According to GGA-PBE, RuRh (C2/m) has a mass per unit volume of 12.19 g/cm^3, a mean nearest-neighbour distance of 2.659 Å, a length of lattice vector a of 9.825 Å, a lattice parameter b of 2.718 Å, a unit-cell edge length c of 4.724 Å and a β (conventional cell) of 118.2 degrees.